| formula | case | method | remark | result |
|---|---|---|---|---|
| N_O point defect close to the interface of amorphous SiO$_2$ on amorphous InGaZnO$_4$ | within non-crystalline InGaZnO$_4$, 6.3 Å from interface no. 2 | TASK | one site in one model; a metastable level in HSE06; the glass itself may hold the carrier; includes a wider rearrangement of the stack; an unsure charge correction; its depth differs with its charge; the same calculation in HSE06 missed its lab check | thermodynamic transition level ε(+4/+3) relative to the valence band maximum of amorphous InGaZnO$_4$ 0.70 eV |
| Zn on Al's site near the interface of amorphous Al2O3 on amorphous InGaZnO4 | 4.9 Å into the amorphous Al2O3 from interface 2, at a site bonded to 5 O | HISS | one site in one model; the same calculation in HSE06 missed its lab check | thermodynamic transition level ε(0/-1) relative to the valence band maximum of amorphous InGaZnO$_4$ 1.79 eV |